Compound	System	Method	Remark	Result
slab model of the monoclinic HfO₂ (001) surface (P21/c, free-standing, 2 cation layers)	equilibrium in-plane lattice, per-area values based on the as-cut area, adsorbate-free	r2SCAN+rVV10	this method missed its lab check; the film left that phase as it relaxed, and what it became depends on the search	cation interlayer relaxation Δd_1,2 vs. bulk (counted from the surface inward, top and bottom averaged) -7.8 %
slab model of the monoclinic ZrO₂ (110) surface (P21/c, free-standing, 8 cation layers)	+3% equibiaxial strain, adsorbate-free	r2SCAN+rVV10	this method missed its lab check	cation interlayer relaxation Δd_1,2 vs. bulk (counted from the surface inward, top and bottom averaged) -19.2 %; cation interlayer relaxation Δd_2,3 vs. bulk (counted from the surface inward, top and bottom averaged) 8.6 %; cation interlayer relaxation Δd_3,4 vs. bulk (counted from the surface inward, top and bottom averaged) -6.8 %; cation interlayer relaxation Δd_4,5 vs. bulk (counted from the surface inward, top and bottom averaged) 3.8 %
substrate-free Hf₀.₅Zr₀.₅O₂ film with a thickness of 5 cation layers, cut parallel to the (111) plane of the polar Pca21 crystal	polarization along c, alternating Hf and Zr planes, 2 F⁻ adsorbed on the positive surface and as many O replaced by F on the negative surface per 45 Å² cell	r2SCAN+rVV10	not checked against measurements; it may have no barrier to the lower form; only metastable	bulk-referenced out-of-plane strain between cation planes 1 and 2 (labeled from the face with positive bound polarization charge) -0.7 %; bulk-referenced out-of-plane strain between cation planes 2 and 3 (labeled from the face with positive bound polarization charge) -2.6 %; bulk-referenced out-of-plane strain between cation planes 3 and 4 (labeled from the face with positive bound polarization charge) -1.6 %; bulk-referenced out-of-plane strain between cation planes 4 and 5 (labeled from the face with positive bound polarization charge) 1.8 %